Computed values

Formula	Symmetry	Method	Result
tetragonal AgSrPO₄	I4̄	AM05	hole mass (harmonic mean over directions) 6.992 m_e
tetragonal YLaSbC₂	I4mm	vdW-DF2	calculated band gap 0.00 eV
Cd7S4Se3	Imm2	r²SCAN+D4	hole mass (harmonic mean over directions) 0.320 m_e
rhombohedral Ag₄Ru	R3̄m	DFT-PBEsol	formation energy 0.25 eV/atom